First-principles data

InGaZnO4 (amorphous), O atom (bonded to 3 In and 1 Ga; 3.31 Å from the defect) at interstitial H (charge -1; as a hydroxyl; nearest metals Zn at 2.1 Å, Ga at 2.4 Å, In at 2.5 Å, Zn at 2.6 Å and Zn at 2.7 Å) / DFT-r2SCAN (remark: not checked against measurements; a learned potential made the glass; metals trap two of the electrons, and in HSE06 such forms are almost never as stable as charge +1; includes a lasting rearrangement of the glass; without the cell's charged background, about 0.2 eV higher per unit of positive charge; with the core hole its sign may differ) / ΔEB(O 1s, initial state) with respect to the pristine-film O average 0.25 eV / O 1s binding energy shift without final-state effects, relative to the same atom in the absence of the defect 0.18 eV